We ran PET-OMAD-S (machine-learned potential) on SnPb$_{4}$Se$_{2}$Te$_{3}$ in Cm and found that its formation enthalpy is -0.41 eV atom⁻¹.